We ran PBE on zinc-blende InP (space group F-43m) (-3% uniaxial strain along [110], other dimensions held) and found that its avg. NN distance r<sub>NN</sub> is 2.547 Å, its distance from indium to the closest atom in its first coordination shell is 2.547 Å and its maximum first-shell bond length around indium is 2.563 Å. We ran r2SCAN on WMoGeSi<sub>3</sub> (space group P4mm, No. 99) ((001) in-plane biaxial strain of +2%, no out-of-plane cell relaxation) and found that its avg. NN distance r<sub>NN</sub> is 2.589 Å, its distance from silicon to the closest atom in its first coordination shell is 2.552 Å and its maximum first-shell bond length around silicon is 2.763 Å. When Co<sub>3</sub>S<sub>4</sub> (space group Fd-3m, No. 227) (+1.5% uniaxial deformation along [001], cell otherwise fixed) is calculated with PBEsol, the avg. NN distance r<sub>NN</sub> is 2.141 Å, the distance from cobalt to the closest atom in its first coordination shell is 2.104 Å and the maximum first-shell bond length around cobalt is 2.240 Å. When Ga4Al2P3Sb3 (space group Pm) (on the lattice of Ga4Al2P3As3) is calculated with PBEsol, the avg. NN distance r<sub>NN</sub> is 2.338 Å and the avg. NN distance at the Sb site (4 neighbors) is 2.504 Å.